First-principles data

| compound | space group | theory | calculated onset above band gap [eV] | onset of direct absorption at 10 per μm [eV] | direct absorption at 589 nm [per μm] | efficiency of an ideal solar cell 0.5 μm thick by direct absorption [%] |
|---|---|---|---|---|---|---|
| Rb4CrS4 | P42/nmc | r2SCAN+rVV10 shifted to the HSE06 gap | 0.15 | 2.51 | 0.00 | 11.3 |